First-principles data

Ti-doped polar orthorhombic HfO2 (Pca2₁) with Ti on 12.5% of cation sites, (001) thin film under -2% biaxial strain, one quasirandom Hf28Ti4O64 supercell by r2SCAN+rVV10 (remark: not checked against measurements) => mean static relative permittivity at constant strain 22.5, ε⊥ (static, normal to the film plane, fixed strain) 23.5, mean optical dielectric constant 5.03, εaa(0) at fixed strain, a being the long axis 20.3, b-axis static k value at fixed strain 23.8, clamped static relative permittivity along the polar axis c 23.5
ordered Hf0.5Zr0.5O2 in No. 2, Gd dopant on a Hf site, chemically ordered alloy by hybrid DFT (HSE06) (remark: this charge state isn't settled) => minimum Gd–O interatomic distance in charge state +1 2.19 angstrom, off-center displacement of Gd (charge state +1) 0.17 angstrom, minimum Gd–O interatomic distance in charge state -1 2.20 angstrom, off-center displacement of Gd (charge state -1) 0.05 angstrom
the reaction SiCl2OCH(CH2N(CH3)2)(CH3)* → SiClOCH(CH2N(CH3)2)(CH3)* + Cl* on Ni/Si-terminated NiSi(010) (axes b < a < c) by r2SCAN+rVV10//rev-vdW-DF2 (remark: the same calculation in rev-vdW-DF2 missed its lab check; the surface itself rearranges) => forward barrier Ea,fwd, referenced to the adsorbed reactant 0.67 eV
gaseous SiMe2(vinyl), name: dimethyl(vinyl)silicon by binary-encounter-Bethe (BEB) theory on Hartree-Fock orbitals with an ωB97M-V threshold (remark: not checked against measurements) => total cross section for ionization by electron impact at 8 eV 0.242 Å², total cross section for ionization by electron impact at 10 eV 0.669 Å², total cross section for ionization by electron impact at 12 eV 1.21 Å², total cross section for ionization by electron impact at 15 eV 2.58 Å², total cross section for ionization by electron impact at 20 eV 5.79 Å², total cross section for ionization by electron impact at 30 eV 10.3 Å²